DFT results

At the DFT (r2SCAN) level, A15 V3Pd [Pm-3n] shows a lowest optical phonon at the zone centre (negative if imaginary) of 90.63 cm⁻¹.
At the PET-OMat-S (machine-learned potential) level, C2NbV2 [C2/c] shows a bulk modulus of 221 GPa.
According to PET-OMAD-S (machine-learned potential), Br2CaHg [R-3m] (remark: without LO-TO splitting) has a top optical phonon of 236 cm-1.
At the DFT-PBEsol level, SSe2Te2Zn5 [R3m] shows a lowest optical phonon at the zone centre (negative if imaginary) of 31.69 cm⁻¹, a mean lattice thermal conductivity at 300 K of 8.559 W/(m K), a lattice thermal conductivity across the c axis at 300 K of 9.668 W/(m K) and a mean lattice thermal conductivity at 300 K with a single isotope of each element of 8.859 W/(m K).